Task: estimate the r2SCAN+rVV10 result for the reaction 1/2 H2(g) → H(surface) on initially bare RuAl(110), after adsorbing 12.0 H per nm² (1.00 nm² cell) (remark: this method missed its lab check; r2SCAN+rVV10's magnetism here may be an artefact).
Answer: mean ΔE_rxn from zero up to this coverage -0.71 eV and mean reaction energy between 8.0 nm⁻² and this coverage -0.45 eV